Calculated properties

We ran PBE+D3 on rhombohedral Al₂PAs (R3m, #160) and found that its mean electron mass is 0.33 electron masses.

When rutile NiF₂ (+1.6% biaxial strain in the (001) plane, other dimensions held) is calculated with r²SCAN, the mean electron mass is 2.19 electron masses.